Simulation summary

crystal & case & method & remark & defect correlation energy U_eff [eV] \\
\hline
O interstitial in amorphous InGaZnO4 & at a site where it rests at charge 0 as a peroxide ion, with O bonded to Ga at 1.91 Å, Ga at 2.08 Å, and O bonded to Zn at 2.00 Å, In at 2.17 Å & DD-PBE0 & a learned potential made the glass; not checked against measurements, and a related check on crystals missed; a single hole may be bound too weakly; one site in one model; includes a lasting rearrangement of the glass; a lower form of another sort isn't counted & -1.09 \\